| Formula | Space group | Method | Formation energy from the elements [eV atom⁻¹] |
|---|---|---|---|
| YLaSi₂O₇ | C2 | GGA-PBE | -3.14 |